Computed values

We ran PBEsol on HSE06 geometries on the (N_O–Sn_Hf) defect complex in m-hafnium oxide (charge +2, spin 1/2, on the O site with 3 Hf at a mean 2.08 Å, about C1 symmetry, nucleus: O with 3 Hf at 2.05 to 2.11 Å, 2.71 Å from the atom with the most spin) and found that its isotropic ¹⁷O hyperfine coupling a is -7.84 MHz, its axial ¹⁷O hyperfine coupling b (A∥ = a + 2b) is -6.32 MHz, its quadrupole coupling eQVzz/h of ¹⁷O is -0.71 MHz and its net spin on the atom (in its Voronoi cell) is 0.039 electrons.
We ran PBEsol on HSE06 geometries on Hf on Al's site next to Mg on Al's site in theta-Al2O3 (space group C2/m) (charge +1, spin 1/2, on the Al site with 6 O at a mean 1.93 Å and the Al site with 6 O at a mean 1.93 Å, about C1 symmetry, nucleus: O with 3 Al at 1.77 to 1.87 Å, 2.6 Å from the atom with the most spin) (remark: HSE06, which gave the structure, may spread the hole too far) and found that its isotropic ¹⁷O hyperfine coupling a is -8.13 MHz, its axial ¹⁷O hyperfine coupling b (A∥ = a + 2b) is -13.1 MHz, its quadrupole coupling eQVzz/h of ¹⁷O is 2.92 MHz and its net spin on the atom (in its Voronoi cell) is 0.082 electrons.